First-principles data

O$_5$Pb$_2$U (space group P2/m) by r2SCAN meta-GGA => mean atomic volume 16.3 Å³/atom
Nb-doped WSe$_2$ (10^18 cm⁻³) grown at 675 °C with an anion share of 0.1 by r2SCAN (remark: an upper limit) => log10 of the compensating charge density in cm⁻³ 12
Ba$_2$CuS (space group P-3m1) by DFT (PBE) => ΔH$_f$ -1.02 eV per atom
CI$_2$Y$_2$ (space group R-3m) by optB86b-vdW => net magnetic moment μ 0.00 Bohr magnetons per atom